First-principles data

| formula | space group | system | method | remark | result | lab value |
|---|---|---|---|---|---|---|
| CoFeRh₂Sc₂ | C2/m, #12 | - | DFT (LDA) | - | net magnetic moment μ 0.49 μ_B/atom | - |
| rock-salt LuS | Fm-3m | (001) surface, 13.3 Å film | DFT (PBEsol) | - | DOS within ~0.2 eV of EF 0.377 states/eV per atom | - |
| N₂TaW(112̄0) surface | P3m1, #156 | 9.0 Å film | DFT (PBEsol) | - | DOS within ~0.2 eV of EF 0.415 states/eV per atom | - |
| Br₅Cl₅Rb₂Sn₄ | Cm, #8 | - | PET-OMat-S (machine-learned potential) | - | G_Hill 3.70 GPa; Hill-averaged Young's modulus 9.32 GPa; ω_max(Γ) of the simulation cell 233.4 cm^-1; Poisson's ratio (Hill) 0.261; vL (polycrystal) 1.749 km/s; polycrystalline transverse sound velocity 0.994 km/s | - |
| As₂LiSn₂ | R3̄m, #166 | - | PW91 | - | DOS within ~0.2 eV of EF 0.306 states/eV per atom | - |
| AlGaNiRu | P4mm, #99 | - | DFT (PBEsol) | - | wavenumber of the lowest-lying optical phonon at the Brillouin zone centre (negative if imaginary) 150.7 cm^-1 | - |
| Hf2ZrCN2 | Imm2 | neutral C vacancy, 30-atom cell | DFT (r2SCAN) | - | DOS within ~0.4 eV of EF 0.265 states/eV per atom | - |
| CaMg2Bi2 | P-3m1 | (0001) surface, 7.6 Å film | PET-OMat-S+D3(BJ) (machine-learned potential) | - | specific surface energy 0.70 J/m^2 | - |
| GeSbScTe₄ | R3m, #160 | neutral V_Te (next to 3 Sb and 3 Sc), 28-atom cell | DFT (LDA) | doubtful | DOS within ~0.4 eV of EF 0.317 states/eV per atom | - |
| Zr3Ga2 | P4/mbm | (100) surface, 3.6 Å film | DFT (PBEsol) | - | specific surface energy 2.21 J/m^2 | - |
| CrNbP(001) surface | Pnma, #62 | 3.7 Å film | PBE+rVV10L | doubtful: it includes the strain energy of another functional's geometry | specific surface energy 2.64 J/m^2 | - |
| Li2GaPTe | - | (110) film, about 10 Å thick (on the ordered crystal's own axes), with Cu for the outermost Li | revPBE | - | DOS within ~0.2 eV of EF 0.279 states/eV per atom | - |
| ordered AlSe₀.₆₂₅S₀.₃₇₅ | P3m1, #156 | Sn_Al (site 5 of 8), 1 in 24 | PBE+D3(BJ) | doubtful | total spin magnetic moment of the cell 0.375 μB; largest on-site spin moment 0.016 μB | - |
| ordered In₀.₅Ga₀.₅N | P4̄m2, #115 | neutral V_Ga, 32-atom cell | DFT (PBEsol) | - | total spin magnetic moment of the cell 2.987 μB; largest on-site spin moment 0.422 μB | - |
| Bi₂MgO₆ | Pmn2₁, #31 | - | DFT (PBEsol) | - | lattice constant a 7.847 Å; b 5.720 Å; unit-cell parameter c 5.358 Å; mass density 7.433 g cm⁻³; ⟨dNN⟩ 2.087 Å; average nearest-neighbor distance around Mg (CN = 6) 2.131 Å | - |
| ScSb3Se2Te4 | Cm | neutral Te vacancy (site 3 of 4), 30-atom cell | PBE+D3(BJ) | - | average outward breathing displacement of the defect's nearest neighbours -0.171 Å; largest host-atom relaxation distance 0.386 Å | - |
| Fe2PtNi9 | P4/mmm | - | DFT (PBEsol) | - | net magnetic moment μ 0.98 μ_B/atom | - |
| Fe₂HfO₆Zn | R3, #146 | - | r²SCAN+rVV10 | - | largest on-site spin moment 3.796 μB | - |
| TiTaW2 | Cmm2 | (010) surface, 9.0 Å film | DFT (LDA) | - | DOS within ~0.2 eV of EF 1.201 states/eV per atom | - |
| NiAs-type IrSn(101̄0) surface | - | 13.8 Å film | DFT (r2SCAN) | doubtful: it includes the strain energy of another functional's geometry | specific surface energy 1.33 J/m^2 | - |
| Ge₂MoSi₂W(010) surface | Cmmm, #65 | 16.2 Å film | DFT (PBE) | - | work function Φ 4.32 eV | - |
| NaS₂Yb | R3̄m, #166 | - | HSEsol | 4f levels left out | calculated smallest valence-to-conduction band gap at the same k-point 4.246 eV | - |
| BP | - | sheet | HSE06@PBE | - | calculated energy band gap 1.36 eV | - |
| ScInN2 | R-3m | neutral N vacancy (next to 3 In and 3 Sc), 32-atom cell, from the pure elements | DFT (PBEsol) | - | ΔEf 2.40 eV | - |
| Ba2ZrTiO6 | Fm-3m | neutral Ba interstitial, 30-atom cell | DFT (PBEsol) | - | largest host-atom relaxation distance 0.614 Å | - |
| Cu3Au-type Pd₃Sn(111) surface | - | 9.3 Å film | PET-MAD-S 1.6 (machine-learned potential) | - | specific surface energy 1.28 J/m^2 | - |
| Ga2AlP2As | P3m1 | - | DFT (PBE) | doubtful | low-frequency dielectric constant 13.0 | - |
| ordered In₀.₃₇₅Ga₀.₆₂₅Se | Cm, #8 | sheet, 1 layer | PBE+D3(BJ) | - | ionisation energy 5.83 eV | - |
| Cd2SnO4 | Pbam | - | HSE06@PBE | - | calculated energy band gap 1.99 eV | - |
| ordered Zr₀.₂₅Ti₀.₇₅N | Cmmm, #65 | O_N (next to 5 Ti and 1 Zr), 1 in 16 | rSCAN | - | DOS within ~0.4 eV of EF 0.412 states/eV per atom | - |
| NiTeSe | P3m1 | (11-20) surface, 7.4 Å film | revPBE | - | work function Φ 4.54 eV | - |
| zinc-blende AsGa(110) surface | F4̄3m, #216 | 22.4 Å film | HSE06@PBE | - | calculated smallest valence-to-conduction band gap at the same k-point 1.120 eV | bulk AsGa (F-43m): band gap 1.43 eV (bulk) |